We ran B3LYP-D4/C-PCM on the third intermediate in the aqueous cleavage of the Si-N bond of Si(NH2)3-NH2 (a cluster model of silicon nitride) by water (helped by acetic acid) (3 further explicit waters, etchant at 1 mol/L, associative path; at this point: adduct) and found that its r(Si–N_leaving) is 1.758 Å, its interatomic distance between Si and O in the new bond is 1.769 Å and its new bond–leaving group bond angle is 90 degrees.

We ran PBE0-D3(BJ)//ωB97X-D3(BJ) on the gas-phase DEA reaction e⁻ + CoO → Co + O⁻ (remark: not checked against measurements) and found that its thermochemical threshold Eth(0 K) is 2.53 eV.

When the reaction HfCp2Me2 → Hf(C5H5)2Me* + Me* (HfCp2Me2 = bis(cyclopentadienyl)dimethylhafnium) at a full inhibitor layer of (dimethylamino)trimethylsilane (bound by SiMe3(NMe2) → SiC5H14N* + ½ H2; 2.0 per nm²) on clean W(110) (lateral cell area 1.48 nm², under 10 Pa of gas) is calculated with transition-state theory on rev-vdW-DF2//r2SCAN+rVV10 (remark: not checked against measurements; a product has no bond to the surface, and might desorb; the inhibitors move aside, over an unknown barrier; the product can fall back, so it assumes a further step that takes 1 s; with estimated vibrations), the common logarithm of the net per-site reaction rate in s⁻¹ at 150 °C, competition from other reactions ignored is -18.4, the common logarithm of the net per-site reaction rate in s⁻¹ at 250 °C, competition from other reactions ignored is -16.5 and the common logarithm of the net per-site reaction rate in s⁻¹ at 350 °C, competition from other reactions ignored is -16.5.

When YNi3Ga2 (P6/mmm) (relaxed using the r2SCAN functional) is calculated with r2SCAN meta-GGA, the average Fermi velocity is 4.92 ×10⁵ m/s.